When N-on-O substitutional defect near the amorphous SiO₂/amorphous InGaZnO₄ heterointerface (6.5 Å into the amorphous InGaZnO4 from interface 1, at a site bonded to 1 Ga + 1 In + 1 Zn) is calculated with HSE06 (remark: one site in one model; includes a wider rearrangement of the stack; its depth differs with its charge; this method missed its lab check), the effective U for charge state +1 is -0.39 eV and the effective U for charge state 0 is -0.29 eV.
When gaseous Sc(NH2) (name: amidoscandium) is calculated with ωB97M-V//ωB97X-D3(BJ), the Sc 3d weight in the hole orbital created by vertical ionization is 13 % and the portion of the vertically ionised orbital falling outside the shells occupied in the free atoms is 7 %.
We ran transition-state theory on rev-vdW-DF2//r²SCAN+rVV10 on the reaction CoCp(CO)2 → Co(C5H5)(CO)* + CO (neutral ligand's displacement) on β-Si₃N₄(0001), surface coverage 6.0 NH₂ nm⁻² and 6.0 NH nm⁻² (1.50 nm² cell) (remark: not checked against measurements; a spin crossing wasn't calculated; its electronic state is in doubt) and found that its log10[k(300 °C)/s⁻¹], starting from the adsorbed state is -0.4 and its log10[k(400 °C)/s⁻¹], starting from the adsorbed state is 1.5.
When Be on C's site next to Mg on C's site in C [Fd-3m] (charge +1, spin 1/2, about Cs symmetry, nucleus: C with 4 C at 1.48 to 1.55 Å, 1.48 Å from the atom with the most spin, mean of 2 alike) is calculated with HSE06, the ¹³C hyperfine tensor eigenvalue with the smallest absolute value is -11.9 MHz, the ¹³C hyperfine tensor eigenvalue with the second-largest absolute value is -15.9 MHz, the ¹³C hyperfine principal value A_zz (largest in magnitude) is -17.5 MHz and the core contribution to A_iso(¹³C) is 0.80 MHz.
We ran harmonic transition-state theory on r²SCAN+rVV10//rev-vdW-DF2 on the reaction SiHCl3* → SiCl3* + H* on Si-terminated CoSi2(111) precovered with 3.4 (EtCp) per nm² (1.49 nm² cell) (remark: the same calculation in rev-vdW-DF2 missed its lab check on clean surfaces' barriers; the layer has a lower arrangement that the search missed; the barrier may be too high, as the path starts above the reactants' lowest state; the layer rearranges into a higher form than its reference, and a lower one may exist; the barrier may be too low, as DFT didn't follow the whole path; may be too fast, as any rise to the separated fragments isn't counted) and found that its log10(k_1/s⁻¹), forward step, T = 200 °C is -11.3, its log10(k_1/s⁻¹), forward step, T = 300 °C is -7.2, its log10(k_1/s⁻¹), forward step, T = 400 °C is -4.3 and its log₁₀ of the reaction probability per gas-surface collision at 300 °C, without blocking by the layer is -19.7.
When the aqueous cleavage of the Si-Si bond of Si(OH)F-Si on an edge of a ten-atom cage cut from silicon and capped with H, as on a (100) face (a cluster model of silicon) by acid hydrolysis with H3O⁺ (3 further explicit waters, etchant at 1 mol/L, associative path) is calculated with ωB97M-V/SMD//B3LYP-D4 (remark: this method missed its lab check; probably too high, as the hydronium must stay beside the bond), the overall free-energy barrier ΔG‡ (25 °C, largest climb from the reactants or any earlier minimum) is 119.1 kJ mol⁻¹, the log10(k_Eyring/s⁻¹) per bond at 25 °C with 1 mol/L etchant is -8.1 and the per-bond log_10(k_TST/L mol⁻¹ s⁻¹) at 25 °C in the dilute limit is -8.1.
When Al on C's site in 4H-SiC [P63mc] (on the hexagonal site of C, net spin 2 μB at charge +1 and 1 μB at charge 0) is calculated with DD-r²SCAN (remark: the same atoms are lower as another defect; the spin is unsure; such values missed their lab check), the classical (Franck-Condon) emission energy for radiative electron capture at charge +1 is 1.63 eV, the vertical electron photoionization energy of the defect in charge state 0 is 2.40 eV, the classical (Franck-Condon) emission energy for radiative hole capture at charge 0 is 1.10 eV and the vertical hole photoionization energy of the defect in charge state +1 is 1.87 eV.
We ran rev-vdW-DF2 on SiH₃SiHSiH₃ adsorbed on the Si-terminated (110) face of Mo₃Si after preadsorption of 3.7 PF₃ species per nm² (1.35 nm² cell) (remark: the layer rearranges into a higher form than its reference, and a lower one may exist) and found that its shortest bond between an Si atom of the adsorbate and an Si atom of the surface is 2.33 Å, its shortest interfacial Si–Mo bond, adsorbate Si to surface Mo is 2.76 Å, its shortest interfacial H–Mo bond, adsorbate H to surface Mo is 1.88 Å, its length of the longest Si-H bond within the adsorbed species is 1.62 Å and its max. Si-Si bond length (adsorbate) is 2.35 Å.